Simulation summary

[PBE0] BrF3Sr in P-6m2, hexagonal: net spin moment = 0.00 μB/atom
[DFT-r2SCAN] SiP in I4/m: net spin moment = 0.00 μB/atom
[vdW-DF-cx] GaSe2 in Pnnm, orthorhombic: net spin moment = 0.00 μB/atom
[r²SCANh] Ba4Al8O15 in P6322: net spin moment = 0.00 μB/atom
[HSEsol] AlIrSi6 in R-3, rhombohedral: net spin moment = 0.00 μB/atom
[DFT-r2SCAN] AlBN2 in P2: net spin moment = 0.00 μB/atom
[DFT-r2SCAN] NOS2TaZr in P2_1, monoclinic: net spin moment = 0.00 μB/atom
[DFT-r2SCAN] copper aluminum sulfide in P-42c, tetragonal: net spin moment = 0.00 μB/atom
[r²SCAN+rVV10] nitryl fluoride in C2/c, monoclinic: net spin moment = 0.00 μB/atom
[r²SCAN+U] B2O5V in C2, monoclinic: net spin moment = 0.00 μB/atom
[vdW-DF3-opt2] Pt5Se3Te in P3m1, trigonal: net spin moment = 0.00 μB/atom
[DFT-r2SCAN] CrTc2C2 in P63/mmc: net spin moment = 0.00 μB/atom
[DFT-r2SCAN] NdAl3(BO3)4 in R32 (remark: 4f moments left out): net spin moment = 0.00 μB/atom
[DFT-r2SCAN] Lu2NiP2 in P-4m2, tetragonal: net spin moment = 0.00 μB/atom
[DFT-r2SCAN] Pb2Mn3O8 in P213 (remark: the magnetic order is undecided): net spin moment = 0.00 μB/atom
[DFT-r2SCAN] AlCo2Ge in Fm-3m, cubic: net spin moment = 0.34 μB/atom
[DFT-r2SCAN] CrN2Ti in R-3m, rhombohedral: net spin moment = 0.51 μB/atom
[DFT-r2SCAN] BaO4Pd2 in I4_1/a, tetragonal: net spin moment = 0.28 μB/atom
[DFT-r2SCAN] CdMn4S5 in I4/m: net spin moment = 0.00 μB/atom
[r²SCANh] AlNOZn in Pca2_1, orthorhombic: net spin moment = 0.00 μB/atom
[DFT-r2SCAN] O2S2Sc3 in P-6m2, hexagonal: net spin moment = 0.00 μB/atom
[r²SCAN+rVV10] cuprous telluride in Fm-3m, cubic: net spin moment = 0.00 μB/atom
[DFT-PBEsol] GeOsSi in P4mm, tetragonal: net spin moment = 0.00 μB/atom
[r²SCAN+rVV10] Pd3SeS2 in P42/mmc: net spin moment = 0.00 μB/atom
[r²SCAN+U] MnV2F6 in P42/mnm: net spin moment = 0.11 μB/atom
[DFT-r2SCAN] BaCu6Au2Te3 in P4mm: net spin moment = 0.00 μB/atom
[r²SCAN+rVV10] Cs3PSnTe2 in P2_1/c, monoclinic: net spin moment = 0.00 μB/atom
[DFT-r2SCAN] cubic Sn3Y: net spin moment = 0.00 μB/atom
[DFT-r2SCAN] rocksalt iron mononitride: net spin moment = 0.00 μB/atom
[DFT-r2SCAN] AuO3Sr2 in Immm, orthorhombic: net spin moment = 0.00 μB/atom
[r²SCAN+rVV10] NF3 in R3c: net spin moment = 0.00 μB/atom
[r²SCAN+rVV10] BaBi4O12Rb3 in P4/mmm, tetragonal: net spin moment = 0.00 μB/atom